As measured, Si (Fd-3m) has a smallest direct gap of 3.4 eV (diamond, approximate). When silicon is calculated with PBEsol, the calculated lowest direct bandgap is 2.518 eV.

When trigonal Ga3PAsSb [#156] (-1% axial strain in the [0001] direction) is calculated with HSE06, the calculated lowest direct bandgap is 0.349 eV.

When tetragonal Na2ZnGeTe4 [#82] (in the Na2ZnSnTe4 lattice) is calculated with B3LYP, the calculated lowest direct bandgap is 2.234 eV.

We ran LC-ωPBE on triclinic Tl2AuI3Br2 [#2] and found that its calculated lowest direct bandgap is 4.849 eV.

When orthorhombic YSeCl [#59] (in the YSCl lattice) is calculated with MN15, the calculated lowest direct bandgap is 4.391 eV.

We ran HSE06 on monoclinic tritin tetroxide [#14] (+0.75% axial strain in the [001] direction) and found that its calculated lowest direct bandgap is 2.795 eV.

When monoclinic Cd5Zn3S7Te [#8] is calculated with HSE06, the calculated lowest direct bandgap is 2.001 eV.

We ran HSE06 on hexagonal MgMoN2 [#194] (+0.5% axial strain in the [11-20] direction) and found that its calculated lowest direct bandgap is 2.411 eV, its harmonic mean of the directional hole effective masses is 0.408 m0, its strain-induced change in total energy is 0.380 meV per atom and its uniaxial stress (tension positive) is 2.695 GPa.